First-principles data

F_O in a-Ga2O3, at an O site with original Ga–O bond lengths of 1.81, 1.89 and 1.90 Å | HSE (remark: a learned potential made the glass; not checked against measurements; one site in one model) | Fermi level, counted upwards from the conduction band minimum, at which the ion takes two electrons and parts into a neutral O vacancy and a distant ion (charge +1) -0.13 eV
amorphous In-Ga-Zn oxide (In:Ga:Zn = 3:2:1), O atom (of a hydroxyl; neighbours In at 2.14 Å (which has 5 O), In at 2.20 Å (6 O); H at 1.001 Å; 1.0 Å from the defect) at interstitial H (charge -1; as a hydroxyl; nearest metals Ga at 2.3 Å, In at 2.3 Å, In at 2.6 Å, In at 2.9 Å and Ga at 2.9 Å) | r²SCAN (remark: not checked against measurements; a learned potential made the glass; it may ionize in a larger cell; metals trap two of the electrons, and in HSE06 such forms are almost never as stable as charge +1; without the cell's charged background, about 0.2 eV higher per unit of positive charge; with the core hole its sign may differ) | O 1s XPS binding energy shift (initial-state approximation) referenced to the mean of all O sites in the defect-free film 0.06 eV | initial-state O 1s core-level binding energy shift relative to the same atom in the defect-free structure -0.30 eV
aqueous cleavage of the Si-Ge bond of Si(OH)-Ge at a corner of a ten-atom cage cut from silicon and capped with H, as on a (111) face, with Si elsewhere (a cluster model of SiGe) by OH⁻, explicit solvation by 3 extra waters, 1 molar etchant, direct channel, not via an adduct | ωB97M-V/C-PCM//B3LYP-D4 (remark: this method missed its lab check) | ΔG(separated reactants → reactant complex) at 25 °C -20.1 kJ mol⁻¹ | G(TS1) − G(separated reactants) at 25 °C (forming Si–O and breaking Si–Ge with H transfer) 35.3 kJ mol⁻¹ | Gibbs free energy change from the separated reactants to the bond-cleaved intermediate bearing a new group on the central atom at 25 °C -28.4 kJ mol⁻¹ | G(TS2) − G(separated reactants) for H transfer at 25 °C -6.2 kJ mol⁻¹ | Gibbs free energy change from the separated reactants to the product complex at 25 °C -66.4 kJ mol⁻¹
amorphous indium gallium zinc oxide with an atomic ratio of In:Ga:Zn = 3:1:1, Zn atom (bonded to 4 O; 2.76 Å from the defect) at interstitial H (charge -1; as a hydroxyl; nearest metals Ga at 2.5 Å, In at 2.6 Å, In at 2.7 Å, Zn at 2.8 Å and In at 2.8 Å) | LAK on r2SCAN geometries (remark: such values missed their lab check; a learned potential made the glass; it may ionize in a larger cell; metals trap two of the electrons, and in HSE06 such forms are almost never as stable as charge +1) | C_Q(⁶⁷Zn) -20.3 MHz
pristine Cu(100), Cl atom (in Cl5Si2; bonded to Si, and to Cu of the surface; Cl-Si 2.17 Å, Cl-surface Cu 2.55 Å) of reacted Si2Cl6 (split into Cl5Si2 (on Cu) and Cl (on Cu)), at a coverage of 0.99/nm² | RPBE ΔSCF on r2SCAN+rVV10 geometries (remark: its lab check passed, but had no case like this; other products may be lower) | Cl 2p3/2 core-level binding energy (CLBE, Fermi-level reference, aligned to one measured peak) 199.14 eV
Si, nearest-neighbor S_Si–Te_Si pair, C3v-symmetric defect, net charge 0 | PBEsol at r2SCAN's lattice | average S–Si bond length (3 bonds of the defect S, 64-site supercell, single k-point) 2.317 Å
Ru(EtCp) adsorbed on Ru(10-15) precovered with 11.8 O per nm², 1.35 nm² of surface per periodic cell | RPBE//rev-vdW-DF2 (remark: the same calculation in rev-vdW-DF2 missed its lab check on clean surfaces; an adsorbate's ring lies on the surface, and has nearly left its metal; the search may have missed a lower arrangement of the layer; it binds differently on the clean surface) | weakening of adsorption relative to the clean surface (positive if weaker) 1.15 eV
a-GaZnO (Ga:Zn = 1:1), O atom (bonded to 2 Ga and 1 Zn at 1.85 to 2.07 Å), quenched structure 3, no defects | HSE06 on r2SCAN geometries (remark: such values missed their lab check; a learned potential made the glass) | oxygen-17 quadrupolar coupling C_Q 4.86 MHz
aluminum-doped, cation-deficient Zn0.67Mg0.33O, hexagonal BN-like polymorph with planarity enforced, 8.33% dopant and 4.17% compensating vacancies on cation sites, stress-free, Zn26Mg16Al4O48 SQS supercell, one configuration | r²SCAN (remark: not checked against measurements) | energy relative to the wurtzite-type (B4) structure 15.0 meV per formula unit
a 5-atom Au cluster on monolayer MoSe2, lowest form found, unreacted with the surface | rev-vdW-DF2 (remark: the same calculation in r2SCAN+rVV10 missed its lab check) | binding energy per atom relative to isolated adatoms (positive = bound) 1.16 eV | dissociation energy for loss of one atom as an isolated adatom 1.19 eV | ΔE per atom relative to bulk metal 1.27 eV | per-atom atomization energy of the supported cluster, to free atoms and the bare surface 2.10 eV | splitting energy into 3-atom + 2-atom adsorbed clusters 1.29 eV
ZnO in P6_3mc, No. 186, wurtzite-type, shear along [1-100] on (0001) superimposed on a constant 4 GPa hydrostatic pressure, other stresses relaxed, stress and strain excluding the hydrostatic preload | r²SCAN | enthalpy per atom relative to the unsheared state at a shear strain of 1.4% 0.3 meV atom⁻¹ | enthalpy per atom relative to the unsheared state at a shear strain of 3.5% 1.6 meV atom⁻¹ | enthalpy per atom relative to the unsheared state at a shear strain of 7% 6.2 meV atom⁻¹ | enthalpy per atom relative to the unsheared state at a shear strain of 10.5% 13.7 meV atom⁻¹ | enthalpy per atom relative to the unsheared state at a shear strain of 14% 24.0 meV atom⁻¹ | enthalpy per atom relative to the unsheared state at a shear strain of 17.5% 36.8 meV atom⁻¹
the reaction cyclo[CH(SiI)CHCHCHCH]* → (Cp)* + SiI* on Co/Si-terminated CoSi2(110) | harmonic transition-state theory on RPBE//rev-vdW-DF2 | log10 of the forward rate constant in s⁻¹ at 200 °C 8.4 | log10 of the forward rate constant in s⁻¹ at 300 °C 9.4 | log10 of the forward rate constant in s⁻¹ at 400 °C 10.1 | log10 of the backward rate constant in site⁻¹ s⁻¹ at 300 °C and unit coverages 3.6